{"formula": "AlCdGaSe4", "sg": "C2", "xc": "TPSS", "remark": "doubtful: it includes the strain energy of another functional's geometry", "energy of mixing from CdGa2Se4 and CdAl2Se4 in the I-4 structure [meV/atom]": 0.422}